First-principles data

At the r2SCAN+rVV10 level, the band of the symmetric La-O stretch of OH bonded to La (one mode per cell) at the reacting site before the step La-O-H* + Hf(NMe2)4 → La-O-Hf(NMe2)3* + HNMe2 (earlier: LaCp3 binds at O-H and loses Cp as CpH, then H2O replaces the grafted group's Cp with OH, releasing CpH (twice)) on SiO$_{2}$(101) (α-cristobalite, 4.9 single silanols/nm²) (1.6 nm² cell) (remark: such values missed their lab check in r2SCAN+rVV10; other bonds also changed, which the equation doesn't show; less sure, as it couples to atoms that were held) shows a harmonic normal-mode frequency of 505 1/cm and a harmonic frequency ω of the deuterated analog (D for H) of 496 1/cm.